Compound	Space group	Theory	Remark	Magnetic moment [μB per atom]
LiSmO2	C2/m	r2SCAN meta-GGA	4f moments left out	0.00
Ag2FeBr4	Pmn21	r²SCAN+U+rVV10	the magnetic order is undecided	0.00
Li2NiMnO4	P2/c	GGA-PBE	-	0.00
CdZn2Se3	Cmc21	r²SCAN+rVV10	-	0.00
Mn2VWO6	P1	r²SCAN+U	-	0.70
RbNaZrF6	P4/nmm	GGA-PBEsol	-	0.00
Cd5Ni2O8	Immm	r²SCAN+U	-	0.00
RhCuAl	P4mm	r2SCAN meta-GGA	-	0.00
CaRuGe	Pnma	r2SCAN meta-GGA	-	0.00
K2NaAg3(CN)6	P-31m	r2SCAN meta-GGA	-	0.00
Sr3V2Re2O12	P4/mmm	r²SCAN+U	-	0.00
SrSb2	P21/m	r²SCAN+rVV10	-	0.00
ScCdIn2	P4/mmm	r2SCAN meta-GGA	-	0.00
GdPd5Ag2	Immm	r2SCAN meta-GGA	the magnetic order is undecided	0.00
Mg2BeF6	P-31m	r²SCAN0	-	0.00
Cs2FeCl6	Fm-3m	r²SCAN+U	-	0.44
Ba2CrO2(CO3)	P-421m	r²SCAN+U+rVV10	-	0.00
zircon-type ScVO4	I41/amd	r2SCAN meta-GGA	-	0.00
PrMgIn6	Fm-3m	r²SCAN+rVV10	4f moments left out	0.00
K3AuGe4	Pmmn	r²SCAN+rVV10	-	0.00
RbTlO2	R-3m	GGA-PBE	-	0.00
LaCo5As3	Cmcm	r2SCAN meta-GGA	-	0.58
HfPt5Zn2	I4/mmm	r2SCAN meta-GGA	-	0.00
Ba2H2Te	I4/mmm	r²SCAN+rVV10	-	0.00
Pb3IF5	Cmcm	GGA-PBE	-	0.00
CsTlBaTe3	Cmcm	GGA-PBE	-	0.00
Ti9Ge	Amm2	r2SCAN meta-GGA	-	0.00
LuCu2	P6/mmm	GGA-PBE	-	0.00
Sr2HgAs2	Ibam	r2SCAN meta-GGA	-	0.00
GdYb2SnN	P4/mmm	r2SCAN meta-GGA	-	0.00
LiAlGeN2	P-3m1	r²SCAN+rVV10	-	0.00
LaCuOTe	P4/nmm	r2SCAN meta-GGA	-	0.00